hexagonal Rb2ThF6 (P-62m, #189) was studied in DFT-LDA, where its enthalpy of formation equals -3.85 eV per atom.
Within vdW-DF-cx, Cu2ZnTiS4 (I-42m) is found to have a B$_{0}$ of 87 GPa.